Co₄FeNi₆Pt (Immm, no. 71); EAM (force field); bulk modulus K 182 GPa
Ge₂O₆V (C2/c, no. 15); GGA-PBEsol; bulk modulus K 93 GPa
Al₃GaLa₄O₁₂ (P1̄, no. 2); MACE-MPA-0 (machine-learned potential) (remark: doubtful: the cell is unstable against strain in DFT); bulk modulus K 186 GPa
Ga3AlSeTe5 (Cm); GGA-PBEsol; bulk modulus K 26 GPa